oxygen atom adsorbed on the (10-10) surface of ruthenium, O at 1.4 at./nm², strongest binding site / BEEF-vdW on rescaled rev-vdW-DF2 geometries (remark: the same calculation in rev-vdW-DF2 missed its lab check on pure metals) / formation energy of adsorbed O from H2O(g) with H2(g) as by-product (negative means exothermic): -0.27 eV
AlCl3/a-Ta2O5 with 4.7 surface OH groups per nm², non-dissociative adsorption, θ = 0.79 nm⁻² / ωB97M-V//r2SCAN+rVV10 (remark: not checked against measurements; partly dissociated, with a bond stretched by over 18%; one small patch, and a learned potential made the glass; the surface is metastable, as it has a lower form) / energy of adsorption from half an isolated Al2Cl6 molecule: -1.99 eV
one He atom on free-standing pristine monolayer 1T-PtSe2 / HSE06-D3(BJ) on r2SCAN+rVV10 geometries (remark: r2SCAN+rVV10 missed its lab check on the few such cases measured) / physical adsorption energy (negative = energetically favorable): -0.024 eV
AlMe3 adsorbed on amorphous SiO2 with 4.1 OH per nm², non-dissociative adsorption, θ = 0.69 nm⁻² / HSE06-D3//r2SCAN+rVV10 (remark: the same calculation in r2SCAN+rVV10 missed its lab check; one small patch, and a learned potential made the glass; the surface is metastable, as it has a lower form; at best metastable, as a reacted form is lower in r2SCAN+rVV10) / adsorption energy relative to ½ Al2Me6: -0.58 eV
hydrogen atom adsorbed on the (100) surface of iridium, H at 1.7 at./nm², strongest binding site / RPBE on rescaled rev-vdW-DF2 geometries (remark: the same calculation in rev-vdW-DF2 missed its lab check on pure metals; the real surface reconstructs, unlike this one; not fully relaxed) / E_ads(H) vs. ½ H2(g) (exothermic if < 0): -0.51 eV
AlMe3 adsorbed on a free monolayer of h-BN, non-dissociative adsorption, θ = 0.74 nm⁻² / RPBE-D3//r2SCAN+rVV10 (remark: not checked against measurements) / adsorption energy relative to ½ Al2Me6: -0.07 eV
AlMe2Cl adsorbed on Si(111), with one CH3 on each top Si atom, non-dissociative adsorption, θ = 0.87 nm⁻² / r2SCAN+rVV10 (remark: not checked against measurements) / adsorption energy relative to half a free dimethylaluminum chloride molecule, [AlMe2Cl]2: 0.24 eV
AlMe3 adsorbed on GaAs(100)-(2×2), ending in As dimers with one H each, coverage 0.78 per nm², intact / RPBE-D3//r2SCAN+rVV10 (remark: not checked against measurements) / adsorption energy relative to ½ Al2Me6: -0.42 eV
AlMe3 adsorbed on hydroxylated tetragonal SrTiO3(001), SrO-ended, with 3.3 OH that bridge two Sr and 3.3 lattice OH per nm², coverage 0.83 per nm², intact / rev-vdW-DF2//r2SCAN+rVV10 (remark: not checked against measurements; the real surface's reconstruction is left out; the surface is metastable, as it has a lower form; a bond of the surface opens) / adsorption energy relative to ½ Al2Me6: -1.77 eV
AlCl3 adsorbed on hydroxylated hexagonal La2O3(0001), with 10.0 OH per nm², coverage 0.83 per nm², intact / ωB97M-V//r2SCAN+rVV10 (remark: not checked against measurements; partly dissociated, with a bond stretched by over 18%; one of several forms of this termination; the surface is metastable, as it has a lower form; a bond of the surface opens) / energy of adsorption from half an isolated Al2Cl6 molecule: -3.47 eV
clean GaN(11-20) surface, reaction InCH3(g) → InCH3* (adsorption of a growth species), periodic surface cell, 1.14 nm² / HSE06-D3(BJ)//r2SCAN+rVV10 (remark: not checked against measurements; includes a rearrangement of the surface) / ΔE_ads (negative when energetically favorable): -2.46 eV
carbon atom adsorbed on the Al/Ni termination of NiAl(110), C at 1.4 at./nm², strongest binding site / rev-vdW-DF2 (remark: this method missed its lab check on pure metals) / adsorption energy E_ads of C referenced to CH4(g) − 2 H2(g) (negative when exothermic): 2.04 eV